Calculated properties

Crystal; System; Theory; Remark; Result
bare Co(0001); "F atom (bonded to Hf, and to Co of the surface; one of 2 alike) of intact adsorbed HfF4, coverage 1.19 per nm²"; r²SCAN+rVV10; -; "r(F-Hf) 2.01 Å; F–Co bond length to the surface 2.09 Å; perpendicular height above the outermost heavy atom of the adsorbate-free substrate 2.3 Å"
hydroxylated monoclinic HfO2(-111), with 2.3 terminal OH and 2.3 bridging OH per nm²; "F atom (bonded to Hf of the surface; accepting an H bond from O) of reacted SiMe3F (split into C3H9Si (on O) and F (on Hf)), coverage 0.76 per nm²"; r²SCAN+rVV10; other products may be lower; "F–Hf bond length to the surface 2.01 Å; d(H···A) of the H-bond accepted from O 1.53 Å; perpendicular height above the outermost heavy atom of the adsorbate-free substrate 0.4 Å"